Y₂Ga₇(111̄) surface (space group C2/m)
functional: r2SCAN
surface energy σ: 0.86 J/m^2

monoclinic NbAs₂(001)/rhombohedral SrCN₂(011̄2) interface
functional: r2SCAN+rVV10 with HSE06 band edges
remark: this method failed a lab check: a barrier's change between two metals on one substrate
n-type Schottky barrier: 1.07 eV
p-type Schottky barrier: 3.33 eV

R-3m KYS2(0001) on I4/mmm KAgO(110)
functional: r2SCAN+rVV10
work of separation: 0.355 J/m^2
shortest interatomic distance across the interface: 2.62 angstrom
interfacial dipole shift: -1.70 eV

bilayer with PbO on top of MoSi₂N₄
functional: r2SCAN+rVV10 with HSE06 band edges
remark: this method failed a lab check: barrier for holes
barrier height for holes going from the bottom layer to the top layer: -0.700 eV

hexagonal Zr(101̄0)/rhombohedral RbLuS₂(0001)
functional: r2SCAN+rVV10
shortest interatomic distance across the interface: 3.89 angstrom
interfacial dipole shift: 2.22 eV

C2221 Y3TaO7(100) on F-43m ScNiSb(110)
functional: r2SCAN+rVV10 with HSE06 band edges
barrier height for holes going from the film to the substrate: -3.85 eV
barrier height for electrons going from the substrate to the film: 0.857 eV

Pt₂HfSi (space group Cmcm)
functional: r2SCAN
net magnetization: 0.00 μB per atom

F-43m AlAs(110) on R-3m Ba3Nb2O8(01-15)
functional: r2SCAN+rVV10
work of separation: 1.30 J/m^2
shortest interatomic distance across the interface: 1.79 angstrom
interfacial dipole shift: 1.44 eV

tetragonal PdS(001)/tetragonal MgTa₂O₆(100) heterostructure
functional: r2SCAN+rVV10 with HSE06 band edges
barrier height for holes going from the film to the substrate: 3.43 eV
barrier height for electrons going from the substrate to the film: -0.132 eV

cubic CaO(100)/cubic ZnAl₂S₄(110)
functional: r2SCAN+rVV10
work of separation: 0.702 J/m^2
shortest interatomic distance across the interface: 1.77 angstrom
interfacial dipole shift: -1.85 eV

cubic Nb₃Sn(100)/cubic K(100)
functional: r2SCAN+rVV10
work of separation: 1.09 J/m^2
shortest interatomic distance across the interface: 3.49 angstrom
contact potential difference Φ(film) − Φ(substrate): 1.97 eV

GaN with an Y₂O₃ overlayer
functional: dielectric-dependent PBE0
remark: a learned potential made the glass
computed insulator band gap: 5.46 eV

hexagonal WS₂(0001)/orthorhombic CaSc₂O₄(100) heterostructure
functional: r2SCAN+rVV10 with HSE06 band edges
barrier height for holes going from the film to the substrate: 0.352 eV
barrier height for electrons going from the substrate to the film: -3.34 eV

Cmcm Hf3AlN(001) on Pnma TiSi(001)
functional: r2SCAN+rVV10
work of separation: 2.93 J/m^2
shortest interatomic distance across the interface: 2.47 angstrom
contact potential difference Φ(film) − Φ(substrate): 0.0394 eV

Sn(100) coating on HfN(001) (rock salt structure)
functional: r2SCAN+rVV10
work of separation: 1.91 J/m^2
Wad (capped at 2γ_metal): 1.19 J/m^2
Young–Dupré contact angle: 0 °
vertical distance across the interface: 2.64 angstrom

cubic Co₃O₄(110)/orthorhombic Bi₂Al₄O₉(100) heterostructure
functional: r2SCAN+rVV10 with HSE06 band edges
barrier height for holes going from the film to the substrate: -0.347 eV
barrier height for electrons going from the substrate to the film: -1.01 eV

hexagonal TaB₂(101̄2)/monoclinic Ag₂ZnSiS₄(010) interface
functional: r2SCAN+rVV10 with HSE06 band edges
remark: this method failed a lab check: a barrier's change between two metals on one substrate
n-type Schottky barrier: 1.30 eV
p-type Schottky barrier: 1.68 eV

Cd on Ga2AsSb(110)
functional: r2SCAN
interface energy per unit area: 0.468 J/m^2

orthorhombic HfGe₂(010)/cubic CdO(100)
functional: r2SCAN+rVV10
shortest interatomic distance across the interface: 1.94 angstrom
interfacial dipole shift: 0.139 eV

alpha-YSF
functional: an optimally tuned hybrid (PBE-based)
tuned fraction of short-range exact exchange: 30.2 %
second central moment of the Wannier function used in the tuning procedure: 2.63 Å²

Cc Cu2SiSe3(010) on Fm-3m Rb2O(110)
functional: r2SCAN+rVV10 with HSE06 band edges
barrier height for holes going from the film to the substrate: -0.0108 eV
barrier height for electrons going from the substrate to the film: -1.34 eV

cubic ThN(100)/tetragonal LaCuOS(001)
functional: r2SCAN+rVV10
remark: this method failed a lab check: work of separation
work of separation: 2.00 J/m^2

Ru(0001) coating on CaCO₃(101̄4) (calcite structure)
functional: r2SCAN+rVV10 with HSE06 band edges
n-type Schottky barrier: 3.61 eV

bilayer with GaGeTe on top of GaS
functional: r2SCAN+rVV10 with HSE06 band edges
remark: this method failed a lab check: barrier for holes
barrier height for holes going from the bottom layer to the top layer: -1.52 eV

orthorhombic W₂C(101)/trigonal Ge₂Sb₂Te₅(0001) interface
functional: r2SCAN+rVV10 with HSE06 band edges
remark: this method failed a lab check: a barrier's change between two metals on one substrate
n-type Schottky barrier: 0.359 eV
p-type Schottky barrier: -0.0261 eV

tetragonal Sn(100)/cubic YB₆(111)
functional: r2SCAN+rVV10
work of separation: 0.971 J/m^2
shortest interatomic distance across the interface: 2.44 angstrom
contact potential difference Φ(film) − Φ(substrate): -0.0652 eV

SnSe on PtSeS
functional: r2SCAN+rVV10 with HSE06 band edges
remark: unreliable, as it has next to no gap; this method failed a lab check: barrier for holes
barrier height for holes going from the bottom layer to the top layer: -1.52 eV

ZrO₂–Sn₃Ru interface
functional: r2SCAN with HSE06 band edges
remark: a learned potential made the glass; doubtful
p-type Schottky barrier: 3.64 eV

I41/amd Sn(101) on Im-3m Cs(110)
functional: r2SCAN+rVV10
work of separation: 0.805 J/m^2
shortest interatomic distance across the interface: 3.65 angstrom
contact potential difference Φ(film) − Φ(substrate): 1.97 eV

GaN with an Al₀.₈Mg₀.₂O₁.₄ overlayer
functional: dielectric-dependent PBE0
remark: a learned potential made the glass
computed insulator band gap: 6.98 eV

orthorhombic TiSi(210)/cubic TiC(100)
functional: r2SCAN+rVV10
work of separation: 2.10 J/m^2
shortest interatomic distance across the interface: 1.90 angstrom
contact potential difference Φ(film) − Φ(substrate): -0.196 eV

hexagonal LiNbO₂(0001)/cubic KI(100)
functional: r2SCAN+rVV10
work of separation: 0.570 J/m^2
shortest interatomic distance across the interface: 2.58 angstrom
interfacial dipole shift: -1.57 eV